At the HSE06 level, Bi3V3N8 [Pm] shows a calculated minimum vertical band gap of 1.454 eV.

According to MACE-MPA-0 (machine-learned potential), a sheet of Zr2SSe3 has an enthalpy of formation of -1.27 eV/atom.